Simulation summary

At the r²SCAN level, zinc substituted for nickel at the (011) twin boundary in MnP-structured NiSi (Ni substitutional site, 3.1 Å off the boundary plane, 1 solute/0.66 nm²) (remark: not checked against measurements) shows a segregation energy relative to a substitutional site in bulk NiSi (negative = favorable segregation) of -0.01 eV.